[LDA] LiH2N, Ni replacing Li (Ni_{Li}) in a sheet, doped with 12.5% nickel: electron affinity χ = 2.73 eV
[r²SCAN] ScZrCu4Ga2 (space group P-6m2, No. 187): a = 4.182 Å, lattice constant c = 7.988 Å, ρ_calc = 7.271 g/cm3, average nearest-neighbour interatomic distance = 2.554 Å, shortest nearest-neighbor distance = 2.484 Å
[MACE-MPA-0 (machine-learned potential)] Ti6N (space group P-31m, No. 162), C replacing N (C_{N}), on 1 of 4 sublattice sites: substitutional energy = 2.26 eV
[optB88-vdW] Hf2ZrIn3 (0 1 0) (space group Cmmm, No. 65), 19.7 Å thick (remark: doubtful: it includes the strain energy of another functional's geometry): surface energy per unit area = 1.40 J/m²